Computed values

[PBE] Bi1 Na6 Sb1(11-20) slab (P-6m2), 13.6 Å thick film: E_vac − E_VBM = 3.5 eV